DFT-r2SCAN predicts that V2W (P-3m1, No. 164) has an atomic volume of 14 A^3/atom.
DFT-r2SCAN gives Sr2Al2Ge3 (C2/m, No. 12) an atomic volume of 25 A^3/atom.
DFT-PBEsol predicts that the (10-12) surface of Ta7WSi16 (P3121) has an E_surf of 2.4 J/m2.
r2SCAN+rVV10 gives a neutral nitrogen vacancy defect in Sr3B2N4 (Pm-3m, No. 221) (remark: unsure) a change in net spin moment caused by a single vacancy of 0.00 Bohr magnetons.
DFT-r2SCAN predicts that TiV2Tc3 (P4/mmm, No. 123) has a mean formation energy of a set of vacancies of 3.13 eV.
DFT-r2SCAN predicts that AlTi33N36 (P4mm, No. 99) has a calculated density of 5.03 g/cm^3, a decomposition energy (negative if stable) of 75 meV atom⁻¹, a cohesive energy per atom of 6.55 eV atom⁻¹ and a DOS at the Fermi level of 0.40 per eV per atom.
DFT-HSE06 predicts that ThZr2N4 (Pnma) has an atomic volume of 13 A^3/atom.
G0W0 from r2SCAN (with r2SCAN's spin-orbit coupling added) predicts that BaAg2SiSe3S (Cm) has a calculated lowest direct energy gap at the G0W0 level including spin–orbit interaction of 2.49 eV and a calculated G0W0+SOC direct–fundamental gap difference of 0.87 eV.